{"compound": "Al(C₂H₅)₃* + CuCl* → Al(C₂H₅)₃Cl* + Cu* on Al/Cu-terminated η2-CuAl(001) (b < c < a setting)", "method": "r²SCAN+rVV10//rev-vdW-DF2", "remark": "the same calculation in rev-vdW-DF2 missed its lab check; only an estimate, as no saddle converged", "activation energy relative to the separately adsorbed reactants [eV]": 1.08}
{"compound": "gaseous SnMe2", "system": "name: dimethyltin", "method": "binary-encounter-Bethe (BEB) theory on G0W0 levels//ωB97X-D3(BJ)", "remark": "not checked against measurements", "rate coefficient for ionization by electron impact (Maxwell–Boltzmann distribution, k_BT_e = 2 eV) [m³/s]": 7.8e-16, "rate coefficient for ionization by electron impact (Maxwell–Boltzmann distribution, k_BT_e = 3 eV) [m³/s]": 4.6e-15, "rate coefficient for ionization by electron impact (Maxwell–Boltzmann distribution, k_BT_e = 5 eV) [m³/s]": 2.3e-14, "rate coefficient for ionization by electron impact (Maxwell–Boltzmann distribution, k_BT_e = 10 eV) [m³/s]": 1e-13}
{"compound": "w-AlN", "system": "Sb(N), charge +1, spin 1/2, about C3v symmetry, nucleus: Sb with 4 Al at 2.39 to 2.55 Å, part of the defect and with the most spin", "method": "PBEsol on HSE06 geometries", "remark": "the isotropic part lacks core polarization; in a test radical the isotropic part was over 25% off the all-electron value", "A_iso(¹²¹Sb) [MHz]": 209, "b(¹²¹Sb) (hyperfine convention A∥ = a + 2b) [MHz]": 404}
{"compound": "a single Na adatom on Si(111), with one Cl on each top Si atom", "method": "PBEsol", "remark": "the same calculation in r2SCAN+rVV10 missed its lab check on metal adatoms", "E_ads (vs. isolated atom, negative = bound) [eV]": -2.039}
{"compound": "PtAl2", "space_group": "Fm-3m", "system": "N trapped at a vacancy of Pt", "method": "r²SCAN+rVV10 on rescaled r²SCAN geometries", "remark": "not checked against measurements; the lowest interstitial has a host atom off its site, which may take a high barrier to reach; in the undisturbed crystal it would dissolve less, bind to vacancies much more strongly and perhaps move faster", "log10 of the vacancy concentration per host atom required to trap 50% of the N at 100 °C": -24.7, "log10 of the vacancy concentration per host atom required to trap 50% of the N at 400 °C": -13.8, "log10 of the vacancy concentration per host atom required to trap 50% of the N at 800 °C": -8.7}
{"compound": "interstitial H near the interface of pseudomorphic Si on Si0.75Ge0.25(001)", "system": "Si₀.₇₅Ge₀.₂₅ side of interface 1, 4.1 Å in, coordinated by 2 Si when charged +1 and by 1 Si when charged -1", "method": "HISS", "remark": "one site in one model; the same calculation in HSE06 missed its lab check", "ε(+1/-1) − E_VBM, Si₀.₇₅Ge₀.₂₅ [eV]": 0.77}
{"compound": "N dangling bond back-bonded to two Si with H added, near the interface of Si₃N₄ with the polar faces of Al₀.₂₅Ga₀.₇₅N", "system": "5.3 Å inside a-Si₃N₄, from interface 1, the metal face (0001) of Al₀.₂₅Ga₀.₇₅N against Si₃N₄", "method": "r2SCAN", "remark": "one site in one model; a lower structure may be missing; a form with H as a separate proton is probably lower; not checked against measurements", "energy required to remove the H atom to a free neutral atom at fixed defect charge 0 [eV]": 4.35, "hydrogen binding energy referenced to the free atom (Fermi energy at the Al₀.₂₅Ga₀.₇₅N valence-band maximum, positive if favourable) [eV]": 3.18}
{"compound": "HfO₂", "space_group": "Pca2₁, no. 29", "system": "C(O)-Hᵢ, charge 0, spin 1/2, on the O site with 3 Hf at a mean 2.10 Å, about C1 symmetry, nucleus: Hf with 6 O at 2.05 to 2.27 Å and 1 C at 2.27 Å, 2.27 Å from the atom with the most spin", "method": "PBEsol on HSE06 geometries", "remark": "this charge is never the stable one; the electron may be partly the host's own", "Voronoi spin population of the atom [electrons]": 0.034}
{"compound": "a single Zn adatom on Ir(111)", "method": "r²SCAN+rVV10", "shortest distance to an Ir atom at the most stable adsorption site [angstrom]": 2.52, "adatom height at the lowest-energy site, relative to the outermost atom of the clean surface [angstrom]": 1.94, "Bader charge in the most favourable adsorption site [e]": 0.46, "adatom local spin magnetic moment, magnitude, by Hirshfeld analysis at the energetically most favorable site [μ_B]": 0.00, "ΔE_hcp-fcc [eV]": -0.033}
{"compound": "reaction Rh(cod)(Cp)* → Rh(cod)* + (Cp)* on Rh(111) precovered with 1.3 (Cp) per nm²", "system": "1.57 nm² cell, cod: 1,5-cyclooctadiene", "method": "rev-vdW-DF2", "remark": "this method missed its lab check on clean surfaces' barriers; the path may rise further; any barrier to entering the layer is left out; only an estimate, as no saddle converged", "E_a,app (from the gas-phase reactant) [eV]": -0.62}
{"compound": "a-As₂Se₃", "system": "reaction Se-Se + HF → Se-F + H-Se of one molecule with one Se-Se bond, single 2.35 Å Se–Se bond, a low-TS choice, attacked Se linked to 1 Se and 1 As, leaving Se linked to 1 Se and 1 As at an angle of 92° to the bond", "method": "r²SCAN on r²SCAN+rVV10 geometries", "remark": "the same calculation in r2SCAN+rVV10 missed its lab check on reaction energies; a learned potential made the glass; the attacked bond doesn't fully break", "reaction energy ΔE referenced to the isolated molecule and the bare glass, negative if favorable [eV]": 1.24}
{"compound": "sinoite (Si₂N₂O)", "system": "vanadium at the silicon position, charge -1, spin 1, about C1 symmetry, nucleus: O with 1 Si at 1.59 Å and 1 V at 1.81 Å, 1.81 Å from the atom with the most spin", "method": "r²SCAN on HSE06 geometries", "remark": "in a test radical the isotropic part was over 25% off the all-electron value", "¹⁷O isotropic hyperfine coupling constant [MHz]": 3.36, "anisotropic part b of the ¹⁷O hyperfine interaction (A∥ = a_iso + 2b) [MHz]": -1.00}
{"compound": "a Ga vacancy near the interface of SiO2 on the polar faces of Al0.25Ga0.75N", "system": "3.9 Å into the Al0.25Ga0.75N from interface 2, the N face, (000-1), of Al0.25Ga0.75N against SiO2, at a site bonded to 4 N", "method": "TASK", "remark": "one site in one model; one charge is only metastable; the defect moves or rebonds away from this site; includes a wider rearrangement of the stack; not converged with the cell's size; the same calculation in HSE06 missed its lab check", "ε(+4/+3) − E_VBM, Al₀.₂₅Ga₀.₇₅N [eV]": -0.42}
{"compound": "bare TiO₂ rutile (110) surface", "system": "surface O atom (bonded to H and 2 Ti; donating an H bond to S; level with the adsorbate-free surface's top heavy atom) beside the adsorbed product of the step H2S → SH* + H* (H2S dissociates at a bond to H), adsorbate coverage of 0.87 per nm²", "method": "r²SCAN ΔSCF on r²SCAN+rVV10 geometries", "remark": "its lab check passed, but had no case like this; the product may have lower forms", "E_B(O 1s) (adsorbate-free surface E_vac = 0, calibrated to one experimental line) [eV]": 536.90, "E_B(O 1s) − E_B(substrate O 1s) [eV]": 0.84, "initial-state component of the O 1s binding energy shift with respect to the substrate line [eV]": -0.15, "O 1s final-state shift vs. the substrate line [eV]": 0.99}
{"compound": "gas-phase ligand exchange Cu(P(CH3)3)(acac) + BH3 → CuH(P(CH3)3) + BH2OC(CH3)(CHC(CH3)(O))", "system": "acac: acetylacetonate", "method": "r²SCAN-D4//ωB97X-D3(BJ)", "remark": "not checked against measurements", "ΔH_rxn at 298 K [kJ/mol]": -49.9}
{"compound": "hexagonal La₂O₃", "system": "Ge(La)-Ge(La), charge +1, spin 1/2, about C1 symmetry, nucleus: Ge with 3 O at 1.80 to 1.87 Å, part of the defect and with the most spin", "method": "DD-PBE0 on HSE06 geometries", "remark": "this charge is never the stable one", "germanium-73 quadrupole coupling constant (QCC) [MHz]": -27.1, "Voronoi spin population of the atom [electrons]": 0.487}
{"compound": "amorphous In-Ga-O with In:Ga = 2:1", "system": "O atom (bonded to 4 In at 2.07 to 2.31 Å), quenched, defect-free, sample ID 5", "method": "LAK on r²SCAN geometries", "remark": "such values missed their lab check; a learned potential made the glass", "¹⁷O quadrupolar coupling constant C_Q [MHz]": 2.36}
{"compound": "gas-phase ligand exchange between RhCl₃ and Ga(CH₃)₃ to form Rh(CH₃)Cl₂ and Ga(CH₃)₂Cl", "method": "ωB97M-V//ωB97X-D3(BJ)", "remark": "not checked against measurements; a ground state's spin is unsure", "ΔH_TS (298 K, singlet, step 2 of 2, vs. separated reactants) [kJ/mol]": -113.6}
{"compound": "α-cristobalite SiO2(101) with 2.4 OSiMe3 and 2.4 OH per nm²", "system": "Cl atom (bonded to Mo; one of 3 alike) of intact adsorbed MoCl5, coverage 0.61 per nm²", "method": "HSE06 ΔSCF on r²SCAN+rVV10 geometries", "remark": "its lab check passed, but had no case like this; one of several forms of this termination; less sure, as electrons probably drifted into a level that the hole pulls down", "E_B(Cl 2p3/2) (adsorbate-free surface E_vac = 0, calibrated to one experimental line) [eV]": 204.36}
{"compound": "TaC", "space_group": "Fm-3m", "system": "Sn on C's site, rich limits set by the pure elements or spontaneous vacancies, ignoring other compounds", "method": "optB86b-vdW on r²SCAN geometries", "remark": "not checked against measurements", "Sn impurity formation energy in the Ta-rich limit, referenced to bulk Sn [eV]": 7.81, "Sn impurity formation energy in the C-rich limit, referenced to bulk Sn [eV]": 8.40}
{"compound": "substitutional Al on Si sites at the MoSi₂(110)/TiN(111) interface (tetragonal MoSi₂, N-terminated TiN)", "system": "one solute per 0.71 nm² of interface, lattice-matched at 4:9 surface cells with a 0.1° twist, mismatch strain of 0.9% and 0.6% taken up by TiN", "method": "PBEsol", "remark": "the same calculation in r2SCAN missed its lab check; an idealized interface, with no sites tried inside the TiN; the fracture surfaces are metastable", "Rice-Wang embrittlement energy per solute atom, signed negative for embrittlers and positive for cohesion enhancers, solute ending up on the MoSi₂ fracture surface [eV]": 0.22}
{"compound": "wet chemical oxidation of the Al-P bond in AlP (cluster model Al(OH)₂(H₂O)-PH₂) by aqueous H₂O₂", "system": "3 additional explicit waters, etchant concentration 1 mol L⁻¹, via a stepwise oxidation mechanism, not the lowest route located", "method": "PBE0-D3(BJ)/SMD//B3LYP-D4", "remark": "this method missed its lab check; the metal has fewer neighbors than in many solids, so may react far more easily than its film; the metal may hold too few waters; ωB97M-V's barriers on metals are below measured ones", "activation free energy at 25 °C (largest rise from the reactants or any earlier minimum) [kJ/mol]": 55.2}
{"compound": "Ge(001)-(2×1) with all other surface sites capped by H", "system": "reaction Br* + H* → HBr(g) (recombinative desorption) at the two atoms of one dimer (Ge-Br and Sn-H), surface supercell of 2.56 nm²", "method": "RPBE//r²SCAN+rVV10", "remark": "not checked against measurements", "ΔE to the non-interacting products (reaction energy) [eV]": 1.20, "surface reaction energy excluding product desorption [eV]": 1.22, "E_des of the gaseous product [eV]": -0.02}
{"compound": "alpha-GaN", "system": "Fe(Ga)-Zn(Ga), charge -1, spin 5/2, about Cs symmetry, nucleus: Ga with 4 N at 1.94 to 1.95 Å, 3.19 Å from the atom with the most spin, mean of 2 alike, the higher in isotropic coupling's size of 2 such", "method": "r²SCAN on HSE06 geometries", "remark": "the isotropic part lacks core polarization; in a test radical the isotropic part was over 25% off the all-electron value", "Fermi contact term for ⁶⁹Ga [MHz]": 7.72, "⁶⁹Ga anisotropic hyperfine parameter b (A∥ = a + 2b) [MHz]": 0.94}